Simulation summary

Au3TeF8 (C222) by r2SCAN meta-GGA => density of states within about 0.4 eV of the Fermi level 0.498 states/eV per atom
V3Cu (Cmmm) by r2SCAN+rVV10 => density of states within about 0.2 eV of the Fermi level 0.865 states/eV per atom, mean Fermi velocity 3.398 10⁵ m/s
Pd5Zn4Al (P4/mmm) by HSE06 hybrid DFT => calculated band gap 0.0 eV
MgLa2O4 (Cmce), keeping the MgIn2O4 lattice by HSE06 hybrid DFT => calculated band gap 4.5 eV
Hf3ZrPd4Ge4 (Pm) by optB88-vdW => calculated band gap 0.0 eV
Pb2Sn4Zn2SeS7 (P1) by M06-HF => calculated band gap 5.9 eV
AgYF4 (P4/mmm) by TASK => median energy of the optical transitions 13.92 eV
HfSn4Se10 (P-3m1), under uniaxial strain of -4.5% in the [1-100] direction, other dimensions fixed by EV93 => calculated smallest direct gap 1.110 eV